Relaxed structures from a DFT study of a Si dangling bond (backed by two O and one Si) near the interface of SiO2 on Si(110)

They can include metastable forms and reference structures, such as a clean host or a free molecule. Learned potentials proposed many of the starting structures, and made any amorphous part.

A reaction's end (H7O73SSi152, net moment 1 μB), relaxed in r2SCAN:
233
Lattice="10.8886 0 0 0 11.5491 0 -0.1241 0.8352 31.0585" pbc="T T T"
Si 1.528 4.099 0.541
Si 1.504 0.328 0.617
Si 7.931 2.162 0.626
Si 7.97 6.085 0.637
Si 2.863 6.059 0.674
Si 1.433 7.91 0.694
Si 2.724 9.877 0.706
Si 6.633 0.212 0.837
Si 2.917 2.205 0.769
Si 6.678 4.138 0.844
Si 8.077 9.933 0.813
Si 6.702 8.039 0.868
Si 9.507 2.204 2.43
Si 0.036 4.118 2.437
Si 9.526 6.042 2.449
Si 0.018 0.304 2.494
Si -0.004 7.962 2.567
Si 9.549 9.914 2.623
Si 4.073 6.045 2.69
Si 3.997 9.887 2.69
Si 5.349 0.252 2.764
Si 4.059 2.211 2.789
Si 5.405 4.124 2.777
Si 5.386 7.996 2.776
Si 8.187 2.198 4.443
Si 1.299 0.284 4.503
Si 1.292 4.128 4.473
Si 8.191 6.043 4.452
Si 1.303 7.965 4.536
Si 6.821 0.272 4.573
Si 2.64 2.208 4.614
Si 6.838 4.123 4.592
Si 2.658 6.045 4.55
Si 6.832 7.971 4.597
Si 2.64 9.899 4.576
Si 8.183 9.902 4.553
Si 10.856 0.274 6.448
Si 9.501 2.195 6.41
Si 10.85 4.126 6.418
Si 9.498 6.05 6.422
Si 5.425 0.276 6.472
Si 4.059 2.203 6.487
Si 5.434 4.122 6.481
Si 4.061 6.042 6.451
Si 5.426 7.969 6.486
Si 10.856 7.968 6.469
Si 4.058 9.898 6.464
Si 9.508 9.897 6.485
Si 8.135 2.196 8.341
Si 1.337 4.122 8.344
Si 1.345 0.27 8.368
Si 6.773 0.271 8.394
Si 2.7 2.199 8.398
Si 6.777 4.121 8.4
Si 2.705 6.043 8.375
Si 8.131 6.049 8.351
Si 1.346 7.967 8.381
Si 6.77 7.97 8.414
Si 2.706 9.894 8.396
Si 8.131 9.894 8.392
Si 4.053 2.195 10.319
Si 9.503 2.191 10.26
Si -0.032 4.123 10.263
Si 5.415 4.119 10.317
Si 4.058 6.045 10.302
Si 9.499 6.05 10.269
Si -0.019 7.968 10.304
Si 5.417 7.97 10.341
Si 4.056 9.891 10.331
Si 9.507 9.889 10.3
Si -0.024 11.815 10.29
Si 5.412 11.817 10.312
Si 2.673 2.192 12.222
Si 8.137 2.187 12.181
Si 1.326 4.126 12.189
Si 6.785 4.119 12.225
Si 2.694 6.047 12.215
Si 8.142 6.049 12.198
Si 1.332 7.97 12.242
Si 8.154 9.889 12.224
Si 1.328 11.806 12.224
Si 6.785 11.804 12.218
Si 6.782 7.977 12.267
Si 2.696 9.891 12.26
Si 4.063 2.174 14.113
Si 9.519 2.181 14.078
Si -0.034 4.115 14.106
Si 5.405 4.104 14.135
Si 4.078 6.06 14.12
Si 9.496 6.053 14.117
Si 5.41 11.813 14.128
Si -0.025 7.969 14.174
Si 5.414 7.985 14.203
Si 4.034 9.894 14.212
Si 9.493 9.883 14.159
Si -0.026 11.805 14.152
Si 1.451 4.094 15.93
Si 8.204 2.182 16.002
Si 6.786 4.078 16.032
Si 8.071 6.037 15.988
Si 2.704 6.056 16.012
Si 8.066 9.9 16.038
Si 6.771 11.845 16.037
Si 2.763 2.154 16.054
Si 1.296 7.962 16.136
Si 1.318 11.838 16.095
Si 6.702 7.976 16.189
Si 2.668 9.892 16.168
Si 0.166 4.16 17.827
Si 9.499 5.916 17.811
Si 9.62 2.307 17.903
Si 4.033 5.966 17.936
Si 9.403 9.962 17.937
Si 4.112 2.174 17.996
Si 5.455 4.095 17.977
Si 10.655 7.961 17.96
Si -0.05 11.81 18.032
Si 5.455 11.794 17.986
Si 5.269 7.93 18.15
Si 3.987 9.974 18.156
O 8.573 2.738 19.107
O 8.604 5.489 19.141
H 3.216 2.187 19.192
O 1.024 4.251 19.252
O 3.117 5.881 19.301
O 8.529 10.081 19.339
O 6.436 11.715 19.309
O 6.36 4.127 19.364
O 0.854 11.605 19.397
O 3.138 10.303 19.547
O 6.056 7.65 19.591
Si 7.941 4.112 19.696
Si 1.901 5.272 20.157
Si 0.257 7.923 20.228
Si 7.426 10.844 20.239
Si 1.763 10.655 20.35
O 0.992 6.522 20.639
O 1.067 9.242 20.711
H 9.83 7.933 20.892
Si 6.088 8.184 21.112
O 6.637 9.704 21.073
O 8.242 4.056 21.257
O 8.087 11.877 21.291
O 2.466 4.509 21.452
O 1.936 11.433 21.749
O 4.619 8.224 21.812
O 6.957 7.211 22.086
O 4.918 3.961 22.348
O 3.051 2.096 22.374
Si 3.321 3.683 22.524
Si 8.682 4.561 22.707
O 9.118 6.123 22.727
Si 7.682 0.818 22.781
O 6.573 1.985 22.765
H 2.115 7.061 22.92
Si 2.052 0.963 22.95
O 9.931 3.703 23.235
S 0.843 6.885 23.299
Si 8.096 7.265 23.257
O 0.668 1.667 23.409
Si 6.05 3.384 23.369
Si 4.497 8.348 23.425
O 8.443 8.855 23.414
O 8.996 1.27 23.577
O 7.331 4.35 23.593
O 7.01 11.14 23.554
O 3.291 9.329 23.792
Si 10.184 2.281 23.966
O 4.144 6.88 24.041
O 2.926 4.065 24.059
O 5.884 8.886 24.059
H 0.591 9.12 24.112
Si 7.278 9.703 24.196
O 2.649 11.787 24.274
O 0.827 9.916 24.619
O 5.317 3.232 24.816
O 7.876 6.845 24.827
Si 2.395 10.26 24.77
Si 3.889 3.794 25.345
O 10.124 2.527 25.574
Si 3.669 6.706 25.589
O 2.071 6.979 25.736
O 7.652 9.935 25.75
O 10.314 7.147 25.987
O 9.077 4.879 26.128
O 4.05 5.223 26.107
Si 8.831 6.477 26.088
H 6.756 0.73 26.257
O 3.237 2.693 26.313
O 2.872 10.036 26.31
O 4.434 7.865 26.399
Si 9.47 3.435 26.743
Si 0.834 7.046 26.778
Si 6.812 10.907 26.759
O 5.331 10.319 26.909
Si 4.104 9.31 27.065
O 8.133 2.798 27.411
O 8.116 7.038 27.421
O 1.371 1.292 27.587
Si 2.646 2.267 27.741
O 0.914 5.749 27.712
O 1.044 8.3 27.755
O 10.486 3.578 28
O 7.479 10.871 28.232
O 9.861 12.029 28.355
O 2.179 3.603 28.535
O 9.686 9.423 28.507
O 3.747 1.467 28.623
Si 0.801 4.446 28.629
O 3.898 8.949 28.631
O 7.375 4.952 28.716
Si 7.452 3.353 28.773
Si 7.412 6.551 28.784
Si 0.535 12.125 28.766
O 5.93 2.833 28.853
O 5.904 7.142 28.876
Si 0.353 9.185 28.891
Si 8.931 10.805 28.889
O 1.105 10.62 28.964
Si 4.766 8.014 29.635
Si 4.81 2.044 29.694
O 8.304 2.909 30.092
O 8.297 6.986 30.085
O 0.664 1.349 30.187
O 0.544 4.846 30.176
O 3.745 7.025 30.417
O 0.44 8.52 30.359
O 8.851 10.889 30.496
O 5.535 0.88 30.55
H 3.539 10.703 30.621
O 4.015 3.024 30.708
O 5.525 9.002 30.66
H 5.59 5.037 30.775

A reaction's end (H7O73SSi152, net moment 1 μB), relaxed in r2SCAN:
233
Lattice="10.8886 0 0 0 11.5491 0 -0.1241 0.8352 31.0585" pbc="T T T"
Si 1.51 0.319 0.624
Si 7.93 2.149 0.634
Si 1.513 4.076 0.566
Si 7.961 6.075 0.646
Si 2.845 6.038 0.694
Si 1.432 7.9 0.682
Si 2.726 9.866 0.708
Si 6.63 0.201 0.84
Si 2.918 2.196 0.787
Si 8.074 9.922 0.813
Si 6.676 4.125 0.851
Si 6.693 8.028 0.871
Si 9.505 2.192 2.437
Si 0.017 0.293 2.495
Si 0.028 4.107 2.455
Si 9.525 6.034 2.45
Si -0.007 7.956 2.555
Si 9.544 9.905 2.625
Si 4.07 6.034 2.699
Si 3.996 9.879 2.693
Si 5.352 0.241 2.769
Si 4.065 2.2 2.8
Si 5.405 4.115 2.783
Si 5.382 7.988 2.781
Si 8.187 2.189 4.447
Si 1.299 0.275 4.504
Si 1.294 4.12 4.481
Si 8.192 6.037 4.454
Si 1.303 7.959 4.527
Si 6.823 0.263 4.577
Si 2.641 2.199 4.619
Si 6.842 4.116 4.593
Si 2.658 6.038 4.557
Si 6.832 7.964 4.599
Si 2.64 9.891 4.577
Si 8.184 9.893 4.557
Si 10.86 0.268 6.448
Si 9.506 2.189 6.41
Si 10.853 4.12 6.423
Si 9.503 6.045 6.421
Si 5.428 0.27 6.473
Si 4.064 2.197 6.488
Si 5.437 4.117 6.48
Si 4.065 6.037 6.454
Si 5.43 7.964 6.489
Si 10.86 7.963 6.462
Si 4.061 9.892 6.463
Si 9.513 9.891 6.485
Si 8.142 2.192 8.339
Si 1.344 4.119 8.344
Si 8.137 6.046 8.349
Si 1.351 0.267 8.366
Si 6.781 0.268 8.391
Si 2.706 2.196 8.398
Si 6.785 4.117 8.396
Si 2.711 6.04 8.376
Si 1.353 7.964 8.371
Si 6.778 7.967 8.414
Si 2.712 9.89 8.394
Si 8.138 9.891 8.392
Si 4.063 2.193 10.315
Si 9.512 2.19 10.255
Si -0.023 4.123 10.262
Si 5.424 4.118 10.311
Si 4.069 6.044 10.299
Si 9.507 6.049 10.265
Si -0.01 7.967 10.292
Si 5.428 7.969 10.342
Si 4.068 9.89 10.325
Si 9.516 9.888 10.297
Si -0.016 11.813 10.287
Si 5.422 11.816 10.308
Si 2.684 2.193 12.216
Si 8.147 2.188 12.174
Si 1.34 4.13 12.183
Si 6.795 4.121 12.217
Si 2.709 6.049 12.212
Si 8.152 6.051 12.194
Si 1.347 7.971 12.223
Si 8.163 9.89 12.221
Si 1.344 11.805 12.215
Si 6.795 11.805 12.211
Si 6.791 7.978 12.27
Si 2.712 9.89 12.253
Si 4.075 2.178 14.105
Si 9.544 2.18 14.059
Si -0.02 4.12 14.096
Si 5.418 4.107 14.126
Si 4.091 6.066 14.121
Si 9.512 6.06 14.107
Si -0.009 7.974 14.15
Si -0.009 11.804 14.139
Si 5.421 11.818 14.12
Si 5.429 7.989 14.211
Si 4.046 9.897 14.21
Si 9.507 9.884 14.153
Si 1.464 4.097 15.919
Si 2.776 2.158 16.045
Si 8.239 2.18 15.981
Si 6.834 4.073 15.996
Si 8.093 6.045 15.981
Si 2.711 6.061 16.01
Si 8.081 9.909 16.034
Si 6.795 11.855 16.017
Si 1.303 7.969 16.111
Si 1.326 11.845 16.086
Si 6.716 7.983 16.204
Si 2.672 9.899 16.16
Si 0.19 4.165 17.821
Si 9.518 5.918 17.808
Si 9.637 2.32 17.891
Si 5.512 4.084 17.926
Si 4.086 5.937 17.9
Si 10.629 7.984 17.916
Si 9.407 9.989 17.942
Si 4.143 2.184 17.974
Si -0.036 11.833 18.029
Si 5.483 11.804 17.961
Si 4.003 10.001 18.137
Si 5.256 7.938 18.161
O 8.596 2.744 19.101
O 8.623 5.497 19.139
H 3.269 2.216 19.184
O 1.057 4.237 19.239
O 6.382 4.128 19.336
O 3.277 5.695 19.307
O 8.532 10.077 19.345
O 6.444 11.711 19.297
O 0.882 11.669 19.392
O 3.192 10.404 19.535
O 5.986 7.659 19.631
Si 7.959 4.117 19.687
Si 1.973 5.243 20.123
Si 0.347 7.941 20.141
Si 7.424 10.841 20.239
Si 1.806 10.721 20.329
O 1.165 6.585 20.466
O 1.145 9.275 20.617
Si 6.017 8.214 21.144
O 6.632 9.709 21.081
O 8.252 4.063 21.251
O 8.083 11.878 21.288
O 2.418 4.533 21.491
O 4.548 8.332 21.837
O 1.936 11.445 21.762
O 6.838 7.214 22.138
H 10.721 7.824 22.243
O 3.049 2.121 22.34
O 4.901 3.994 22.348
Si 3.307 3.705 22.528
O 6.554 2.002 22.729
Si 8.669 4.581 22.703
O 9.053 6.159 22.722
Si 7.671 0.842 22.767
H 1.658 8.121 22.81
Si 2.058 1 22.947
O 9.935 3.754 23.248
Si 8.002 7.263 23.284
S 0.615 7.432 23.287
O 0.666 1.698 23.399
Si 6.035 3.393 23.354
O 8.356 8.852 23.424
O 8.984 1.322 23.548
Si 4.413 8.411 23.455
O 7.319 4.353 23.584
O 7 11.175 23.56
O 3.194 9.373 23.855
Si 10.181 2.314 23.957
O 4.06 6.927 24.026
O 2.908 4.056 24.069
O 5.799 8.956 24.097
Si 7.22 9.733 24.208
O 2.696 11.871 24.278
H 0.449 9.33 24.405
O 5.309 3.226 24.802
O 0.785 10.175 24.765
Si 2.381 10.379 24.845
O 7.817 6.836 24.851
Si 3.89 3.799 25.344
O 10.114 2.54 25.567
Si 3.604 6.705 25.572
O 2 6.894 25.726
O 7.626 9.959 25.755
O 10.26 7.13 26.038
O 9.025 4.868 26.138
O 4.06 5.238 26.079
Si 8.778 6.466 26.109
H 6.67 0.72 26.292
O 3.251 2.709 26.331
O 4.335 7.874 26.399
O 2.897 10.132 26.365
Si 9.452 3.431 26.746
Si 0.796 7.032 26.794
Si 6.793 10.902 26.796
O 5.351 10.251 27.006
Si 4.073 9.307 27.109
O 8.127 2.777 27.421
O 8.056 7.037 27.432
O 1.369 1.31 27.585
O 1.051 8.334 27.701
Si 2.642 2.286 27.751
O 0.87 5.791 27.8
O 10.476 3.585 27.994
O 7.498 10.893 28.249
O 9.873 12.038 28.37
O 2.166 3.625 28.537
O 9.7 9.431 28.505
O 3.731 1.477 28.639
Si 0.777 4.446 28.657
O 7.374 4.935 28.728
O 3.847 8.914 28.665
Si 7.449 3.336 28.783
Si 7.378 6.535 28.799
Si 0.548 12.133 28.768
O 5.925 2.823 28.863
O 5.864 7.108 28.888
Si 0.373 9.193 28.869
Si 8.948 10.81 28.9
O 1.121 10.628 28.959
Si 4.801 2.043 29.707
Si 4.737 7.985 29.655
O 8.303 2.892 30.1
O 8.271 6.983 30.09
O 0.683 1.353 30.19
O 0.514 4.799 30.214
O 0.474 8.505 30.327
O 3.732 6.988 30.442
O 8.868 10.876 30.508
O 5.522 0.875 30.56
H 3.543 10.699 30.624
O 4.012 3.028 30.721
O 5.51 8.977 30.667
H 5.59 5.025 30.78

A reaction's end (H7O73SSi152, net moment 1 μB), relaxed in r2SCAN:
233
Lattice="10.8886 0 0 0 11.5491 0 -0.1241 0.8352 31.0585" pbc="T T T"
Si 1.548 0.296 0.631
Si 7.941 2.126 0.641
Si 1.499 4.036 0.579
Si 7.958 6.062 0.643
Si 1.441 7.875 0.606
Si 2.827 5.992 0.712
Si 2.745 9.835 0.698
Si 6.628 0.186 0.835
Si 2.932 2.183 0.811
Si 6.688 4.103 0.849
Si 8.069 9.904 0.782
Si 6.681 8.008 0.853
Si 9.506 2.165 2.446
Si 9.524 6.019 2.443
Si 0.02 0.267 2.482
Si 0.016 4.084 2.46
Si 0 7.938 2.503
Si 9.539 9.881 2.603
Si 4.061 6.018 2.71
Si 3.997 9.858 2.694
Si 5.356 0.22 2.769
Si 4.08 2.186 2.815
Si 5.41 4.106 2.78
Si 5.382 7.97 2.775
Si 1.296 0.257 4.498
Si 8.183 2.17 4.451
Si 1.291 4.104 4.482
Si 8.195 6.026 4.451
Si 1.296 7.944 4.499
Si 8.187 9.874 4.546
Si 6.824 0.242 4.578
Si 2.639 2.183 4.621
Si 6.844 4.105 4.593
Si 2.652 6.024 4.565
Si 6.831 7.948 4.596
Si 2.636 9.874 4.574
Si 10.857 0.256 6.446
Si 9.501 2.176 6.414
Si 10.85 4.107 6.425
Si 9.501 6.034 6.42
Si 10.86 7.951 6.448
Si 5.425 0.255 6.473
Si 4.061 2.184 6.491
Si 5.434 4.106 6.48
Si 4.06 6.026 6.458
Si 5.427 7.952 6.487
Si 4.056 9.878 6.463
Si 9.511 9.877 6.479
Si 8.136 2.182 8.343
Si 1.339 4.109 8.348
Si 8.133 6.037 8.348
Si 1.347 0.258 8.367
Si 6.775 0.257 8.394
Si 2.703 2.186 8.402
Si 6.779 4.109 8.399
Si 2.707 6.031 8.379
Si 1.348 7.955 8.367
Si 6.772 7.959 8.416
Si 2.708 9.881 8.395
Si 8.134 9.881 8.388
Si 4.057 2.187 10.321
Si 9.506 2.184 10.26
Si -0.028 4.116 10.267
Si 5.418 4.113 10.317
Si 4.063 6.039 10.302
Si 9.502 6.043 10.265
Si -0.016 7.961 10.294
Si 5.421 7.964 10.346
Si 4.058 9.884 10.331
Si 9.51 9.882 10.296
Si -0.021 11.808 10.289
Si 5.416 11.81 10.313
Si 2.678 2.19 12.224
Si 8.14 2.185 12.18
Si 1.332 4.126 12.191
Si 6.788 4.117 12.226
Si 2.701 6.047 12.213
Si 8.145 6.048 12.193
Si 1.337 7.968 12.232
Si 8.158 9.887 12.22
Si 1.331 11.806 12.225
Si 6.788 11.802 12.218
Si 6.785 7.977 12.275
Si 2.7 9.89 12.26
Si 4.067 2.176 14.115
Si 9.522 2.188 14.076
Si -0.029 4.119 14.106
Si 5.409 4.106 14.137
Si 4.088 6.065 14.116
Si 9.5 6.057 14.109
Si 5.417 11.816 14.131
Si -0.018 7.972 14.165
Si 5.422 7.992 14.219
Si 4.038 9.899 14.215
Si 9.501 9.886 14.152
Si -0.023 11.811 14.152
Si 1.456 4.098 15.933
Si 8.208 2.2 16
Si 6.783 4.092 16.039
Si 8.069 6.049 15.973
Si 2.709 6.059 15.998
Si 8.086 9.91 16.037
Si 6.79 11.855 16.033
Si 2.771 2.159 16.058
Si 1.305 7.966 16.124
Si 1.315 11.849 16.099
Si 6.711 7.993 16.213
Si 2.665 9.903 16.165
Si 0.17 4.175 17.83
Si 9.503 5.928 17.785
Si 9.619 2.325 17.902
Si 4.024 5.988 17.929
Si 10.672 7.955 17.947
Si 9.427 9.96 17.937
Si 4.127 2.186 18
Si 5.455 4.119 17.993
Si -0.048 11.834 18.046
Si 5.476 11.809 17.978
Si 3.993 10.008 18.144
Si 5.248 7.952 18.17
O 8.566 2.764 19.099
O 8.588 5.522 19.108
H 3.23 2.187 19.194
O 1.016 4.285 19.259
O 3.082 5.942 19.275
O 8.514 10.038 19.317
O 6.443 11.704 19.311
O 6.362 4.152 19.381
O 0.877 11.686 19.408
O 3.174 10.389 19.543
Si 7.95 4.146 19.686
O 5.934 7.663 19.661
Si 1.885 5.325 20.155
Si 0.261 7.929 20.223
Si 7.434 10.818 20.226
Si 1.785 10.705 20.331
O 1.085 9.279 20.593
O 0.976 6.545 20.68
H 9.807 7.991 20.829
O 6.646 9.702 21.092
O 8.308 4.114 21.237
Si 5.984 8.229 21.169
O 8.141 11.841 21.261
O 2.487 4.573 21.438
O 1.922 11.409 21.783
O 4.52 8.413 21.863
O 3.051 2.123 22.204
O 6.792 7.209 22.161
O 4.946 3.977 22.295
Si 3.348 3.694 22.449
Si 7.723 0.836 22.727
O 6.631 2.017 22.654
Si 8.714 4.601 22.701
O 9.074 6.187 22.761
H -0.071 9.399 22.804
Si 2.115 1.012 22.912
O 9.974 3.751 23.232
Si 6.082 3.385 23.302
Si 7.968 7.256 23.294
S 0.364 8.239 23.32
O 0.733 1.698 23.423
O 8.288 8.853 23.437
O 9.049 1.297 23.503
Si 4.337 8.461 23.476
O 7.003 11.202 23.528
O 7.353 4.353 23.562
Si 10.225 2.308 23.941
O 3.093 9.382 23.934
O 2.941 3.992 23.999
O 4.004 6.95 23.982
O 5.715 9.033 24.142
Si 7.167 9.768 24.207
O 2.873 11.944 24.217
O 5.348 3.188 24.74
O 7.748 6.826 24.854
H 0.474 9.693 24.943
Si 2.539 10.531 24.956
O 0.938 10.52 25.161
Si 3.926 3.757 25.275
O 10.114 2.534 25.548
Si 3.52 6.647 25.505
O 1.906 6.733 25.642
O 7.624 10.023 25.735
O 4.069 5.205 25.989
O 10.209 7.084 25.989
O 8.965 4.837 26.117
Si 8.723 6.436 26.096
O 3.307 2.684 26.288
H 6.18 12.048 26.333
O 4.177 7.804 26.391
O 3.256 10.309 26.401
Si 9.446 3.418 26.73
Si 0.752 7.012 26.737
Si 6.737 10.799 26.863
Si 4.129 9.196 27.192
O 5.606 9.775 27.338
O 8.147 2.737 27.43
O 8.032 7.025 27.428
O 1.041 8.392 27.525
O 1.411 1.353 27.552
Si 2.677 2.332 27.717
O 0.807 5.882 27.872
O 10.492 3.615 27.951
O 7.586 11.085 28.195
O 2.191 3.7 28.446
O 9.949 12.095 28.396
O 9.738 9.491 28.451
O 3.744 1.523 28.631
Si 0.78 4.476 28.638
O 7.443 4.91 28.737
O 3.735 8.763 28.709
Si 0.631 12.15 28.743
Si 7.482 3.311 28.794
Si 7.375 6.509 28.801
Si 0.42 9.215 28.764
O 5.946 2.84 28.885
O 5.84 7.023 28.896
O 1.194 10.636 28.876
Si 9.004 10.874 28.88
Si 4.808 2.067 29.715
Si 4.712 7.89 29.678
O 8.329 2.857 30.113
O 8.261 6.991 30.085
O 0.79 1.349 30.171
O 0.526 4.743 30.214
O 0.549 8.492 30.207
O 3.76 6.871 30.497
O 8.879 10.868 30.488
O 5.508 0.882 30.561
H 3.571 10.693 30.622
O 4.007 3.046 30.725
O 5.488 8.919 30.652
H 5.612 4.989 30.772

A reaction's end (H7O73SSi152, net moment 1 μB), relaxed in r2SCAN:
233
Lattice="10.8886 0 0 0 11.5491 0 -0.1241 0.8352 31.0585" pbc="T T T"
Si 1.506 4.068 0.52
Si 1.526 0.297 0.61
Si 7.937 2.128 0.626
Si 7.963 6.058 0.637
Si 1.436 7.878 0.643
Si 2.848 6.009 0.7
Si 2.735 9.842 0.691
Si 6.625 0.189 0.837
Si 2.915 2.189 0.763
Si 6.685 4.105 0.843
Si 6.694 8.014 0.839
Si 8.075 9.915 0.8
Si 9.509 2.171 2.429
Si 0.027 4.089 2.424
Si 9.527 6.02 2.44
Si 0.022 0.273 2.48
Si 0.004 7.937 2.534
Si 9.547 9.884 2.615
Si 4.069 6.025 2.705
Si 3.999 9.863 2.682
Si 5.345 0.233 2.761
Si 4.058 2.195 2.784
Si 5.405 4.104 2.773
Si 5.39 7.977 2.761
Si 8.189 2.175 4.44
Si 8.196 6.024 4.445
Si 1.301 0.261 4.493
Si 1.293 4.108 4.46
Si 1.304 7.945 4.517
Si 8.187 9.88 4.549
Si 6.823 0.251 4.566
Si 2.64 2.188 4.608
Si 6.843 4.104 4.585
Si 2.659 6.025 4.561
Si 6.835 7.952 4.586
Si 2.643 9.877 4.567
Si -0.026 0.258 6.441
Si 9.507 2.179 6.404
Si 10.856 4.11 6.41
Si 9.504 6.034 6.414
Si 5.431 0.259 6.465
Si 4.065 2.187 6.48
Si 5.441 4.106 6.477
Si 4.067 6.026 6.456
Si -0.027 7.952 6.456
Si 5.433 7.953 6.48
Si 4.064 9.881 6.455
Si 9.514 9.881 6.48
Si 8.146 2.184 8.337
Si 1.345 4.111 8.337
Si 8.141 6.037 8.345
Si 1.353 0.259 8.362
Si 6.784 0.259 8.384
Si 2.708 2.187 8.392
Si 6.787 4.108 8.397
Si 2.714 6.032 8.378
Si 1.354 7.956 8.37
Si 6.781 7.959 8.408
Si 2.714 9.882 8.387
Si 8.143 9.883 8.391
Si 4.065 2.187 10.311
Si 9.515 2.185 10.257
Si -0.017 4.117 10.261
Si 5.427 4.111 10.316
Si 4.073 6.039 10.303
Si 9.511 6.042 10.263
Si -0.006 7.96 10.297
Si 5.431 7.964 10.338
Si 4.068 9.884 10.319
Si 9.52 9.881 10.301
Si -0.011 11.808 10.289
Si 5.425 11.81 10.3
Si 2.693 2.189 12.219
Si 8.151 2.186 12.179
Si 1.349 4.127 12.185
Si 6.795 4.117 12.227
Si 2.718 6.045 12.221
Si 8.152 6.044 12.189
Si 1.351 7.965 12.234
Si 2.713 9.888 12.249
Si 8.168 9.886 12.228
Si 1.345 11.804 12.223
Si 6.798 11.801 12.204
Si 6.794 7.974 12.268
Si 4.084 2.178 14.111
Si 9.546 2.192 14.067
Si -0.009 4.124 14.1
Si 4.096 6.062 14.136
Si 9.509 6.051 14.103
Si 5.432 11.814 14.114
Si 5.43 4.107 14.151
Si -0.011 7.963 14.162
Si 5.435 7.985 14.211
Si 4.05 9.892 14.201
Si 9.514 9.879 14.163
Si -0.012 11.807 14.15
Si 1.462 4.105 15.938
Si 2.774 2.166 16.044
Si 8.256 2.202 16.002
Si 8.102 6.049 15.983
Si 2.72 6.062 16.031
Si 6.843 11.863 15.986
Si 6.814 4.088 16.055
Si 1.284 7.955 16.139
Si 2.653 9.881 16.134
Si 8.106 9.897 16.058
Si 1.334 11.844 16.091
Si 6.728 7.978 16.2
Si 0.186 4.183 17.846
Si 9.512 5.93 17.824
Si 9.661 2.313 17.921
Si 5.482 11.801 17.868
Si 4.136 2.172 17.969
Si 5.475 4.097 18.006
Si 4.045 5.971 17.967
Si 10.663 7.971 18.014
Si 4.045 9.991 18.046
Si 9.416 9.985 17.989
Si -0.005 11.806 18.049
Si 5.284 7.936 18.158
O 8.592 2.742 19.106
O 8.577 5.499 19.121
H 3.257 2.138 19.177
O 6.369 11.633 19.236
O 1.023 4.304 19.279
O 3.124 5.906 19.333
O 6.371 4.103 19.403
O 8.543 10.156 19.386
O 0.916 11.555 19.405
O 3.333 10.476 19.47
O 6.009 7.701 19.638
Si 7.961 4.113 19.705
Si 1.918 5.291 20.204
Si 0.453 7.955 20.248
Si 7.372 10.881 20.24
Si 1.964 10.689 20.301
O 1.458 9.179 20.607
O 1.047 6.535 20.77
O 6.665 9.72 21.124
Si 6.022 8.234 21.162
O 7.869 12.061 21.22
O 8.334 4.088 21.254
O 2.469 4.476 21.467
H 10.636 11.118 21.514
H 10.041 9.238 21.663
O 2.094 11.478 21.699
O 4.539 8.351 21.822
O 6.823 7.212 22.157
O 3.125 2.118 22.445
O 4.929 4.054 22.39
S 10.019 10.367 22.432
Si 3.347 3.715 22.56
Si 8.744 4.617 22.705
Si 7.613 0.894 22.767
O 9.092 6.208 22.762
Si 2.098 0.979 22.941
O 6.464 2.014 22.851
O 10.031 3.812 23.245
O 0.658 1.653 23.315
Si 7.953 7.219 23.337
Si 6.055 3.459 23.41
Si 4.343 8.412 23.435
O 8.956 1.439 23.457
O 7.391 4.353 23.573
O 8.263 8.793 23.579
O 7.045 11.187 23.573
O 3.073 9.301 23.841
Si 10.207 2.34 23.91
O 4.08 6.909 24.007
O 2.908 4.095 24.08
O 5.688 9.041 24.101
H 0.235 9.959 24.246
Si 7.133 9.753 24.261
O 2.595 11.779 24.284
O 5.34 3.371 24.867
O 7.712 6.725 24.874
Si 2.331 10.291 24.896
O 0.768 9.946 25.06
Si 3.875 3.846 25.371
O 10.137 2.511 25.529
Si 3.551 6.725 25.537
O 1.95 6.957 25.605
O 7.508 9.993 25.811
O 10.214 7.105 25.888
O 9.034 4.822 26.13
O 3.955 5.274 26.129
Si 8.755 6.414 26.083
O 3.27 2.69 26.302
H 6.434 12.255 26.335
O 4.307 7.867 26.379
O 2.934 10.127 26.39
Si 9.472 3.387 26.727
Si 0.742 7.037 26.671
Si 6.695 10.92 26.877
Si 4.042 9.25 27.168
O 5.34 10.165 27.242
O 8.149 2.73 27.41
O 8.103 7.005 27.434
O 1.397 1.292 27.56
O 0.843 5.752 27.638
Si 2.659 2.28 27.727
O 0.959 8.29 27.655
O 10.495 3.546 27.975
O 7.502 11.016 28.269
O 9.901 12.052 28.356
O 2.183 3.633 28.487
O 9.659 9.45 28.507
O 3.743 1.475 28.623
Si 0.793 4.46 28.579
O 7.401 4.901 28.708
O 3.753 8.771 28.693
Si 0.579 12.11 28.741
Si 7.472 3.302 28.769
Si 7.397 6.501 28.788
Si 0.335 9.171 28.833
O 5.945 2.8 28.855
O 5.878 7.067 28.871
O 1.12 10.591 28.909
Si 8.952 10.854 28.9
Si 4.809 2.036 29.697
Si 4.736 7.911 29.659
O 8.318 2.866 30.095
O 0.554 4.856 30.134
O 8.281 6.951 30.084
O 0.725 1.322 30.166
O 0.464 8.49 30.296
O 3.79 6.895 30.491
O 8.886 10.915 30.512
O 5.514 0.865 30.56
O 5.508 8.944 30.633
H 3.555 10.683 30.61
O 4.014 3.026 30.702
H 5.61 4.994 30.765
